Formula, Symmetry, Functional, Elastic constant C33 [GPa], Elastic constant C44 [GPa], Poisson's ratio (Hill average), Longitudinal speed of sound in a polycrystal [km/s], Transverse speed of sound in a polycrystal [km/s], Elastic Debye temperature [K]
Zr2AlC MAX phase, P63/mmc, HSE06, 248.3, 101.4, 0.194, 7.159, 4.411, 561.0